## TaSi₂/Si (111) interface, with segregated In
r2SCAN results
interfacial energy: 1.83 J/m2

## CaBr₂ (100)/Cs₂O (0001) heterojunction
r2SCAN+rVV10 with HSE06 band edges results
barrier height for holes going from CaBr₂ to Cs₂O: -4.96 eV
barrier height for electrons going from Cs₂O to CaBr₂: -1.34 eV

## Pt(001) on Mg2SiO4(100) (olivine structure)
r2SCAN+rVV10 results
interlayer distance at the interface: 2.08 Å

## Pnma NiGe(101) on R-3m Pt2Te3(0001)
r2SCAN+rVV10 results
work of separation: 1.29 J/m2
shortest interatomic distance across the interface: 2.51 Å
work function of NiGe minus that of Pt₂Te₃: 0.02 eV

## CrB₄ (101)/BaSe (100) contact
r2SCAN+rVV10 with HSE06 band edges results
remark: this method failed a lab check: a barrier's change between two metals on one substrate
n-type Schottky barrier: 1.01 eV
p-type Schottky barrier: 1.66 eV

## a-ZrO₂ with an AgW metal gate
r2SCAN results
remark: a learned potential made the glass
work function of the metal surface exposed by separating the interface: 3.959 eV
rigid work of separation: 0.899 J/m2

## a-HfSiO₄ with a crystalline NbZrN₂ metal gate, interfacial oxygen 2 nm⁻²
r2SCAN results
remark: a learned potential made the glass
work function of the metal surface exposed by separating the interface: 4.515 eV
rigid work of separation: 2.485 J/m2

## SiO₂ (110) (I-42d)/CsAu (110) stack
r2SCAN+rVV10 results
work of separation: 1.23 J/m2
shortest interatomic distance across the interface: 2.34 Å
interfacial dipole energy: 3.31 eV

## Ta₂Si (101)/hexagonal MoTe₂ (0001) stack
r2SCAN+rVV10 results
remark: this method failed a lab check: work of separation
work of separation: 1.13 J/m2

## Yb₃Si₅/diamond (111) interface
r2SCAN results
interfacial energy: 3.32 J/m2

## P63/mmc TiSe(10-10) on F-43m BAs(100)
r2SCAN+rVV10 with HSE06 band edges results
remark: this method failed a lab check: a barrier's change between two metals on one substrate
n-type Schottky barrier: 1.68 eV
p-type Schottky barrier: 0.07 eV

## matlockite-type LaOBr (001) covered by TiAl (101)
r2SCAN+rVV10 results
remark: this method failed a lab check: a work of adhesion's change between two substrates
work of separation: 0.34 J/m2
work of adhesion (lesser of the work of separation and twice the metal surface energy): 0.34 J/m2
angle of contact: 146 degrees

## interstitial Li at the SiO₂/Si(001) interface, graded model, 1.69×10¹⁴/cm²
r2SCAN results
remark: a lone dopant may differ; an idealized interface; this method failed its lab check
segregation energy from bulk Si: -1.10 eV

## WTeSe on PdS2
r2SCAN+rVV10 results
binding energy per unit area: 16.71 meV/Å^2
van der Waals gap: 3.308 Å
interface dipole potential step: -0.004 eV

## TiO₂ (100) (P4₂/mnm)/LiCoO₂ (0001) heterojunction
r2SCAN+rVV10 with HSE06 band edges results
barrier height for holes going from TiO₂ to LiCoO₂: -1.39 eV
barrier height for electrons going from LiCoO₂ to TiO₂: -2.27 eV

## Ta (110)/Mg₂PN₃ (100) stack
r2SCAN+rVV10 results
remark: this method failed a lab check: work of separation
work of separation: 1.76 J/m2